DFT results

Q: What does r²SCAN give for a cadmium dopant on a silicon site in 4H-carborundum (4H polytype, hexagonal (h) Si site, charge +1, 3 unpaired electrons)?
A: The Cd–C interatomic distance (4 closest C neighbours) is 2.18 Å and the k_stretch(Cd–C) for the 4 nearest C atoms is 6.4 eV/Å².